HSE06 hybrid DFT predicts that Cd2Hg2STe3 (P3m1, No. 156) (under biaxial strain of +1% in the (0001) plane) has a calculated band gap of 0.28 eV.

DFT (PBEsol) gives W2VCo2Si4 (P3m1) a formation enthalpy of -0.14 eV atom⁻¹.